compound  symmetry  system  method  remark  cell volume per atom [Å3/atom]
monoclinic Na2Co2TeO6  -  -  r2SCAN meta-GGA  doubtful: the cells may differ in a second way, such as a distortion that only some of them made, so their differences needn't come from the stated change  11.7
Sr2OTe  No. 129  pressurized to 4 GPa  r2SCAN meta-GGA  -  25.5